Within r2SCAN, the recoil ejection of Mo from the surface of bare (211) face of Mo (kick along the outward normal to Mo, 12 Mo-Mo bonds to the surface, 1.05 Å below the highest atom, 0.97 nm² cell at 0 K) is found to have a mean Mo-Mo bond length between it and the surface before the kick of 2.87 angstrom, a Bader charge on the kicked Mo atom before the kick of 0.05 e and an avg. Bader charge (bonded Mo neighbors, pre-kick) of -0.01 e.